r2SCAN+rVV10//rev-vdW-DF2 gives CHCHCHCHCH* formation from adsorbed cyclopentadienyl on Ru(10-11) (remark: the same calculation in rev-vdW-DF2 missed its lab check) an activation energy from the adsorbed reactant of 0.58 eV.

rev-vdW-DF2 predicts that the reaction CpH* → (Cp)* + H* on Si-terminated hexagonal MoSi2(10-11) (remark: this method missed its lab check) has an activation energy from the adsorbed reactant of 0.90 eV and a TS energy vs. gas-phase reactant of -0.41 eV.

rev-vdW-DF2 gives the reaction Rh(PF3)4* → Rh(PF3)3* + PF3* on Rh(111) (remark: this method missed its lab check) an activation energy from the adsorbed reactant of 0.10 eV.

RPBE//rev-vdW-DF2 gives the dissociation of adsorbed CH2CH(CH)O into adsorbed CH2CH(C)O and H on Mo(111) an activation energy from the adsorbed reactant of 0.38 eV.

RPBE//rev-vdW-DF2 gives the dissociation step Zn(C5H7O2)* → Zn* + C5H7O2* (C5H7O2 = acetylacetonate) on Ir(111) (acac: acetylacetonate) an activation energy from the adsorbed reactant of 0.65 eV.

optB88-vdW//rev-vdW-DF2 gives SiClF3* → SiClF2* + F* on the Si-terminated C54-TiSi2(111) surface (remark: the same calculation in rev-vdW-DF2 missed its lab check; DFT didn't follow the whole path) an activation energy from the adsorbed reactant of 0.80 eV and a TS energy vs. gas-phase reactant of 0.46 eV.